Calculated properties

Q: What does optB88-vdW give for Ni6 Sn1 Te2 (space group I4mm)?
A: The N(E) within ~0.2 eV of E_F is 0.630 states/eV per atom.

Q: What does HSE give for Fe1 Mn1 Sn4 (space group I422)?
A: The N(E) within ~0.2 eV of E_F is 0.383 states/eV per atom, the spin polarization around the Fermi energy is -12.72 % and the largest local spin magnetic moment μ_spin is 3.647 μB.

Task: estimate the r²SCAN result for the (100) surface of In4GeS3 (space group Pmmn) (13.9 Å film).
Answer: N(E) within ~0.2 eV of E_F 0.237 states/eV per atom

Task: estimate the r2SCAN+SOC result for an In1 Mg1 Zn1(11-20) slab (space group P-6m2) (9.3 Å thick layer) (remark: doubtful).
Answer: N(E) within ~0.2 eV of E_F 0.438 states/eV per atom

Task: estimate the optPBE-vdW result for ordered Nb2W2.5Mo0.5 (space group P4/mmm).
Answer: N(E) within ~0.2 eV of E_F 0.514 states/eV per atom

Task: estimate the WC result for a (110) film of Ti4FeNi (about 8 Å thick).
Answer: N(E) within ~0.2 eV of E_F 1.124 states/eV per atom

Q: What does r2SCAN+rVV10 give for an Al1 Co2 W1(110) slab (space group P4/mmm) (5.7 Å thick layer)?
A: The N(E) within ~0.2 eV of E_F is 0.850 states/eV per atom.

Q: What does HSE give for an O4 W1 Y1(010) slab (space group Cmmm) (6.9 Å thick layer)?
A: The N(E) within ~0.2 eV of E_F is 0.430 states/eV per atom.